DFT results

r2SCAN+rVV10 gives rhombohedral Cd₂SeTe (space group R3m) (ε_biax = -2% in the (0001) plane) (remark: without LO-TO splitting) a highest-frequency Γ mode without LO–TO splitting of 182 cm⁻¹.

PBE gives rhombohedral ZnHgSeTe (space group R3m) (remark: without LO-TO splitting) a highest-frequency Γ mode without LO–TO splitting of 163 cm⁻¹.